When MoCo2P3 (P-6m2) is calculated with r2SCAN, the volume is 12.6 Å³ per atom.